InFeO3 (space group R-3, #148)
functional: DFT (PBEsol)
remark: doubtful
electron effective mass: 2.47 m0

Ba2PbHfO6 (space group P4/mmm)
functional: MACE-MPA-0 (machine-learned potential)
ΔHf: -2.67 eV atom⁻¹

Cr2MnPt3Ni2 (space group Cmmm, #65)
functional: PET-OMat-S (machine-learned potential)
remark: not the ground state
B0: 153 GPa

beta-tin nitride
functional: DFT (PBEsol)
average volume per atom: 16.6 Å3/atom

B4N3P (space group Cm, #8)
functional: DFT (PBEsol)
lattice constant a: 10.21 Å
unit-cell parameter b: 2.704 Å
unit-cell edge length c: 4.748 Å
D_calc: 3.319 g/cm³
mean nearest-neighbour (NN) spacing: 1.626 Å
angle β between the conventional lattice vectors a and c: 117.5 deg

KYSTe (space group R3m, #160)
functional: PET-OMat-S (machine-learned potential)
average volume per atom: 30.8 Å3/atom

ordered Sn0.125Si0.875 (space group P-4m2, #115), lattice fixed to that of GeSi7
functional: r2SCAN meta-GGA
C33: 173.3 GPa
C44: 73.93 GPa
Poisson's ratio (Voigt–Reuss–Hill average): 0.269
vL (polycrystal): 7.799 km/s
transverse acoustic velocity vT in polycrystalline form: 4.383 km/s
Debye temperature from elastic constants: 531.4 K

ordered Ga0.5Al0.5P0.5Sb0.5 (space group P3m1, #156)
functional: MACE-MPA-0 (machine-learned potential)
B0: 69 GPa